Crystal  Symmetry  Functional  Remark  RuAl–RuSi mixing energy (Pm-3m endmembers as reference) [meV per atom]
Al1 Ru4 Si3  Im-3m  optB88-vdW  doubtful: it includes the strain energy of another functional's geometry  -39.16
Al3 Ru4 Si1  Im-3m  DFT-r2SCAN  doubtful: it includes the strain energy of another functional's geometry  -48.68
Al1 Ru2 Si1  P4/mmm  DFT-r2SCAN  doubtful: it includes the strain energy of another functional's geometry  -73.11